Calculations on an O atom (neighbours Ga at 1.82 Å (which has 4 O), Ga at 1.90 Å (3 O), Ga at 1.90 Å (4 O); 2.93 Å from the defect) at an O vacancy holding one H (charge 0; as H on metal; the missing O was bonded to 3 Ga; nearest metals Ga at 1.6 Å, Ga at 1.9 Å, Ga at 2.1 Å, Ga at 3.6 Å and Ga at 3.6 Å) in amorphous oxide of Ga and Zn in the atomic ratio 2:1 with LAK on r²SCAN geometries (remark: not checked against measurements; a learned potential made the glass; this form is never the stable one in HSE06) yield a Fermi contact coupling A$_{iso}$ of ¹⁷O of -92.0 MHz, a principal ¹⁷O hyperfine coupling constant of smallest magnitude of -77.0 MHz, a ¹⁷O hyperfine principal value (intermediate in magnitude) of -78.0 MHz and a ¹⁷O HFC tensor principal value of greatest magnitude of -122 MHz.

Calculations on a Hf substitutional on Ga in GaN (defect charge +1, conc. 1E20 cm-3, w/o free-carrier scattering, directional avg.) with r²SCAN + T-matrix and Boltzmann transport (remark: this method missed its lab check on dopants that give free carriers; the defect's scattering is probably a little low) yield a κ$_L$ (300 K, defect IFC perturbation only) of 175 W/mK.

Calculations on B on Al's site next to a vacancy of Al in wurtzite AlN in P63mc (charge 0, spin 3/2, about C1 symmetry, nucleus: N with 3 Al at 1.85 Å, 3.42 Å from the atom with the most spin) with DFT-HSE06 yield a ¹⁴N isotropic hyperfine coupling constant of 9.81 MHz, a ¹⁴N anisotropic hyperfine constant b (A∥ = a + 2b) of 7.28 MHz, a C$_Q$(¹⁴N) of 2.93 MHz, a quadrupolar asymmetry parameter η$_Q$ of 0.01, a net unpaired spin inside the atomic Voronoi polyhedron of 0.465 electrons and a spin-up minus spin-down s occupation in the atom's PAW sphere of 0.016 electrons.

With LC-ωPBE-D3(BJ)/SMD//B3LYP-D4, we obtain for hydrolytic cleavage of the silicon–oxygen bond of the SiO$_2$ model compound Si(OH)$_3$-OSi(OH)$_3$ by H2O in an aqueous medium (extra explicit H2O: 2, medium: pure water, mechanism: associative) (remark: this method missed its lab check; the change with temperature is unreliable) a log₁₀(k$_{TST}$/s⁻¹) per bond (pure H₂O, 80 °C) of -2.1 and a log₁₀(k$_{TST}$/s⁻¹) per bond (pure H₂O, 160 °C) of -1.3.

Calculations on the gas-phase dissociation HfCl3(Me-amd) → HfCl2(Me-amd) + Cl (Me-amd: N,N'-dimethylacetamidinato) with r²SCAN-D4//ωB97X-D3(BJ) (remark: not checked against measurements) yield a bond dissociation energy (BDE) at 0 K of 5.19 eV.

With r²SCAN+rVV10, we obtain for the reaction O-H* + MoCp2H2 → O-MoH2(C5H5)* + CpH (with that O pulled off the surface; MoCp2H2 = bis(cyclopentadienyl)dihydridomolybdenum) on OH-covered Cu$_2$O(100) (5.6 bridging OH per nm²), a model for native Cu oxide (1.43 nm² of surface per supercell) (remark: this method missed its lab check on barriers) an activation energy E$_a$ referenced to the adsorbed state of 1.77 eV and a ΔE‡ relative to the separated reactants of 0.69 eV.

With r²SCAN+rVV10, we obtain for wurtzite-type ZnO with sodium substituted on 16.7% and gallium on 16.7% of the cation sites (0 GPa, Zn$_{32}$Na$_8$Ga$_8$O$_{48}$ quasirandom supercell, single configuration) a density (ρ) of 5.142 g/cm³, an effective polar phonon frequency for E ⊥ c of 367 cm-1 and an effective polar phonon frequency along c of 364 cm-1.

With DFT-r2SCAN, we obtain for polar Pca2₁ ZrO$_2$ with anion-site N at 3.12% and charge-compensating O vacancies at 1.56% of the O sites (unclamped Zr$_{32}$O$_{61}$N$_2$ supercell, homogeneous polarization inversion that interconverts the polar and nonpolar layers) (remark: the same calculation in r2SCAN+rVV10 missed its lab check; real films switch at far lower fields) a homogeneous-switching coercive field from the path's steepest slope, forward of 8.9 MV/cm and an ideal coercive field from the steepest point of the switching energy profile, backward of 5.1 MV/cm.

With DFT-r2SCAN, we obtain for B-doped SiGe (F-43m, 8.7×10²⁰ cm⁻³, 3.7% of Ge sites substituted) (ordered alloy phase, periodic dopants in the neutral charge state, undoped r2SCAN lattice vectors, spin-orbit effects omitted) (remark: the same calculation in HSE06 missed its lab check) a Drude effective mass for an equal density of holes in the rigid bands of the undoped host of 0.325 m0 and an unscreened plasma frequency ħω_p (rigid-band model of the undoped host, same hole density) of 1.92 eV.

Calculations on gas-phase fragmentation of the RhBr(CO)$_3$⁻ anion to RhBr(CO)$_2$⁻ and neutral CO with ωB97M-V//ωB97X-D3(BJ) (remark: not checked against measurements) yield a dissociation energy at 0 K of 0.60 eV.

Calculations on the first transition state in the aqueous cleavage of the Si-N bond of Si(NH2)2(OH)-NHSiH3 (a cluster model of silicon nitride) by acid hydrolysis with H3O⁺ (3 further explicit waters, etchant at 1 mol/L, associative path; at this point: Si-O forms) with B3LYP-D4/C-PCM yield an internuclear distance of the scissile Si–N bond to the leaving group of 1.706 Å, a magnitude of the imaginary wavenumber of 96 cm-1, a length of the forming Si–O bond of 2.446 Å and a ∠(incoming group···central atom–leaving group) of 85 °.

Calculations on polar orthorhombic (Pca21) Hf0.5Zr0.5O2 with uncompensated vacancies on 4.69% of the O sites (stress-free, one quasi-random Hf16Zr16O61 cell, single domain, axis 1 the long one and 3 along the polarization as counted from fluorite) with DFT-PBEsol (remark: not checked against measurements) yield a second-order elastic constant C11 of 368 GPa, a second-order elastic constant C22 of 362 GPa, a second-order elastic constant C33 of 319 GPa, a second-order elastic constant C23 of 117 GPa, a second-order elastic constant C13 of 113 GPa and a second-order elastic constant C12 of 152 GPa.